learned potential, on a structure that it relaxed and DFT didn't gives the (001) facet of GeV₂O₄ [Fd3̄m] (slab: large) a H adsorption energy from a machine-learned potential (geometry optimized with that potential, not DFT) of -0.48 eV.
learned potential, on a structure that it relaxed and DFT didn't predicts that the (110) surface of PdSe [P42/mmc] (slab: large) has a H adsorption energy from a machine-learned potential (geometry optimized with that potential, not DFT) of 0.23 eV, a CO adsorption energy from a machine learning potential (structure relaxed with that potential, not DFT) of -0.76 eV and an adsorption energy difference (H minus CO) from a machine-learning interatomic potential at its own optimized geometry without DFT reoptimization of 0.99 eV.